Compound; Space group; Theory; Average DOS within approximately ±0.4 eV of the Fermi level [states/eV per atom]
tetragonal Ca3Re2O7; I4/mmm, #139; LDA; 0.382